a-Si₂₀.₇Y₁₂.₂Al₇.₇O₃₅.₆N₂₃.₈ by r2SCAN with HSE06's shift (remark: a learned potential made the glass) → computed optical band gap (Tauc) 4.75 eV, refractive index n at λ = 633 nm 1.912
a-Si-K-P-O (cation ratio Si:K:P = 52:30:18) by r2SCAN+rVV10 (remark: a learned potential made the glass) → density 2.309 g/cc, elastic modulus 32.7 GPa, mean cationic coordination number ⟨CN⟩ 4.88, mean bond length ⟨d⟩ 2.131 Å, formation energy relative to the pure elements -2.72 eV per atom